Mg6SnSiNF (F-43m), -2.4% uniaxial strain along [111], other dimensions held | DFT-HSE06 | calculated band gap: 0.0 eV